crystal & symmetry & system & theory & remark & result \\
\hline
Ta₃Ru₄Al & P4/mmm, no. 123 & point defect Zn_Al, 1 in 4 & DFT (r2SCAN) & - & lattice constant a 3.083 Å; c 12.77 Å; average nearest-neighbor distance at the 8-coordinate dopant site 2.664 Å; relative change in volume per atom -0.053 % \\
(010)-oriented ScInGa₂N₄ surface & C2/m, no. 12 & 7.8 Å film & HSE03 & - & theoretical band-gap energy 0.31 eV \\
(010)-oriented TaMn₂B₄ surface & Immm, no. 71 & 7.8 Å film & MACE-MPA-0 (machine-learned potential) & - & surface energy γ 3.22 J/m² \\
RhClI2 & - & sheet & HSE12s & - & IP 6.74 eV \\
La₆IrCo & R-3, no. 148 & point defect Ru_Co, 1 in 4 & DFT (r2SCAN) & - & lattice constant a 6.904 Å; c 20.03 Å; average nearest-neighbor distance at the 6-coordinate dopant site 2.833 Å; relative change in volume per atom 0.729 % \\
(010)-oriented Ca₂NiC₂ surface & P-3m1, no. 164 & 8.9 Å film & MVS & - & density of electronic states g(E) within roughly 0.2 eV on either side of the Fermi level 0.465 states/eV per atom \\
La₅AgS₈ & I-4, no. 82 & neutral point defect Ag_La (site 2 of 2), 28-atom cell, from the pure elements & r²SCAN+SOC & - & formation energy 7.08 eV \\
(100)-oriented Ta₂Co₂Al surface & P4/mbm, no. 127 & 13.6 Å film & AM05 & doubtful: it includes the strain energy of another functional's geometry & surface energy γ 3.07 J/m² \\
Hf₄Zr₃N₇ & C2/m, no. 12 & neutral point defect Zr_Hf (site 2 of 2), 42-atom cell & N12 & - & density of electronic states g(E) within roughly 0.4 eV on either side of the Fermi level 0.327 states/eV per atom \\
dihafnium selenide & - & slab model of the (0001) surface, about 12 Å thick, with Ti for the outermost Hf & DFT (PBEsol) & - & magnetization M 0.34 μ_B/atom \\
Hf3TiAs4 & P3m1 & (11-20) surface, 3.7 Å film & hybrid DFT (HSE06) & - & theoretical band-gap energy 0.00 eV \\
Ta₂Nb₅ & I4/mmm, no. 139 & neutral point defect V_Nb (site 1 of 3), 35-atom cell & DFT (r2SCAN) & - & density of electronic states g(E) within roughly 0.4 eV on either side of the Fermi level 1.312 states/eV per atom \\
TiNi₆Ge & P4/mmm, no. 123 & neutral point defect Ge_Ti, 32-atom cell, from the pure elements & MS-B86bl & doubtful: it includes the strain energy of another functional's geometry & formation energy 0.81 eV \\
(110)-oriented TiHfCN surface & P4/mmm, no. 123 & 8.8 Å film & DFT (r2SCAN) & - & avg. NN distance rNN 2.135 Å; separation of the film's two opposite outermost atomic planes 6.719 Å; shortest nearest-neighbor distance 2.026 Å \\
V2PtNi8 & C2/m & (100) surface, 12.4 Å film & SevenNet-l3i5 (machine-learned potential) & - & surface energy γ 2.68 J/m² \\
TaW₇ & Pm-3, no. 200 & point defect Mn_W (14-fold site), 3.57% Mn & DFT (r2SCAN) & - & lattice constant a 5.066 Å; average nearest-neighbor distance at the 14-coordinate dopant site 2.925 Å; relative change in volume per atom -0.854 % \\
PtSeS & P2/m, no. 10 & - & HSE06+D3 & - & theoretical band-gap energy 1.00 eV \\
Pd₅PtB₄ & C2, no. 5 & - & BLYP & - & theoretical band-gap energy 0.00 eV \\
Ta₅MoN₆ & P31m, no. 157 & point defect P_N (next to 5 Ta), 1 in 18 & HISS & - & density of electronic states g(E) within roughly 0.4 eV on either side of the Fermi level 0.203 states/eV per atom \\
Y₆IrO₁₂ & R-3, no. 148 & - & DFT (r2SCAN) & - & largest atomic spin magnetic moment 1.667 μB \\
LaMn3Ge2 & P63/mmc & - & DFT (PBEsol) & - & elastic modulus C13 64.65 GPa; elastic modulus C33 179.3 GPa; elastic modulus C44 68.93 GPa; largest atomic spin magnetic moment 1.998 μB; Hill-averaged Poisson ratio 0.318; longitudinal sound speed in the polycrystalline material 4.973 km s⁻¹ \\
NbV₆Mo₂ & - & slab model of the (001) surface, about 9 Å thick (on the ordered crystal's own axes), with Ta for the outermost V & hybrid DFT (HSE06) & - & density of electronic states g(E) within roughly 0.2 eV on either side of the Fermi level 0.976 states/eV per atom \\
B2 iron monoaluminide & - & point defect Ga_Al, 1 in 16 & DFT (PBEsol) & - & density of electronic states g(E) within roughly 0.4 eV on either side of the Fermi level 1.148 states/eV per atom; spin polarisation near the Fermi level -56.01 %; total spin moment ms of the cell 10.54 μB; largest atomic spin magnetic moment 0.874 μB \\
Hf₄S₂Se₅Te & Pm, no. 6 & point defect As_Se (site 4 of 5), 1 in 20 & HSE06+D3(BJ) & - & theoretical energy separation between the highest filled and lowest empty states 0.000 eV; theoretical maximum gap around the Fermi energy 0.359 eV \\